DFT results

With DFT-r2SCAN, we obtain for MgCd3F8 [Immm] (remark: without LO-TO splitting) a highest optical phonon frequency at Γ of 489 cm^-1.